DFT results

Formula  Case  Functional  Remark  Potential energy (relative to the slab at rest and the projectile far away) [eV]
clean Pt(111)  one impact of a neutral 14.3 eV Xe atom, at peak projectile force in an impact at 45° to the surface normal on a slab at 0 K, incoming line at perpendicular distances of 1.17 and 1.94 Å from two uppermost Pt atoms  RPBE on r²SCAN geometries  not checked against measurements; one trajectory, not a mean  6.87
chlorinated monoclinic HfO2(-111), with 2.3 terminal Cl and 6.9 bridging Cl per nm²  one impact of a neutral 25 eV Ar atom, incident along the normal, aimed at a point 0.1 Å from the highest Hf atom, on a line that passes 0.10 Å from Hf at the top and 1.27 Å from O 1.5 Å below the top, slab at 0 K, at the moment of the greatest force on the projectile  r²SCAN  not checked against measurements; one trajectory, not a mean  18.41
clean W(100)  one impact of a neutral 25 eV He atom, incident along the normal, on a line that passes 0.46 Å from W at the top and 1.80 Å from W 1.5 Å below the top, slab at 0 K, at the moment of the greatest force on the projectile  r²SCAN  not checked against measurements; one trajectory, not a mean  20.48
bare Si(100), with buckled dimers (p(2×2))  one impact of a neutral 75 eV Ar atom, incident along the normal, aimed at a point 0.1 Å from the highest Si atom, on a line that passes 0.10 Å from Si at the top and 1.82 Å from Si 1.4 Å below the top, slab at 0 K, at the moment of the greatest force on the projectile  PBEsol on r²SCAN geometries  not checked against measurements; one trajectory, not a mean  29.00